Computed values

compound & space group & system & measured & method & remark & result \\
\hline
L12 NbZn3 & Pm-3m & - & - & r²SCAN & doubtful: it includes the strain energy of another functional's geometry & formation energy -0.20 eV/atom \\
Hf2N2O & C2/m & (100) surface, 17.8 Å film & - & optB88-vdW & - & electron affinity 2.93 eV \\
InGaPAs & R3m, no. 160 & - & - & PBE & - & calculated smallest direct gap 0.157 eV \\
osbornite (TiN) & - & Pb atom occupying a Ti lattice site, 1 of 16 replaced & - & vdW-DF-cx & - & density of states within about 0.4 eV of the Fermi level 0.385 states/eV per atom \\
Al3P2As(11-20) & P3m1, no. 156 & 5.9 Å slab & - & PBE+D3 & - & ionization potential 5.28 eV \\
InGa2Al3N6 & P1, no. 1 & - & - & LAK & - & calculated widest gap near the Fermi level 2.841 eV; calculated gap between filled and empty levels 2.841 eV \\
Sn3Si3Ge2 & Cm & - & - & PET-MAD-S 1.6 (machine-learned potential) & - & bulk modulus 57 GPa \\
rock-salt PbSe & Fm-3m & - & band gap = 0.27 eV (approximate) & AM05 & - & calculated band gap 0.44 eV \\
CoPd(11-20) & R-3m, no. 166 & 6.6 Å slab & - & PET-OMat-S (machine-learned potential) & - & surface energy 1.69 J/m2 \\
Ge3C & P-6m2, no. 187 & - & - & revPBE & doubtful: it includes the strain energy of another functional's geometry & formation energy 0.58 eV/atom \\
WMoS3Te & P3m1, no. 156 & Cl atom occupying a S lattice site (site 1 of 3), 16.7% Cl doping & - & rSCAN & doubtful & net spin moment of the cell 0.101 μB; largest spin moment on one atom 0.079 μB \\
NbPbS2 & P63/mmc & Te substituting for S, 1 in 16 & - & PW91 & doubtful: it includes the strain energy of another functional's geometry & substitution energy 1.40 eV \\
Cu2InAlO4 & C2/m, no. 12 & neutral O monovacancy (next to 2 Al, 1 Cu and 1 In), biaxial ε∥ = -0.5%, (001) plane in the ordered lattice's basis, cell size 32 atoms & - & HSE06 & - & calculated widest gap near the Fermi level 2.830 eV; calculated gap between filled and empty levels 2.830 eV \\
In4SnGeSi2O14 & Cm, no. 8 & - & - & LAK & - & calculated band gap 3.06 eV \\
MnCo3(110) & P4/mmm, no. 123 & 5.9 Å slab & - & MEAM (force field) & - & surface energy 1.89 J/m2 \\
Sr2ZrTiO6(100) & I4/m, no. 87 & 8.4 Å slab & - & LDA+U & - & electron affinity 2.84 eV \\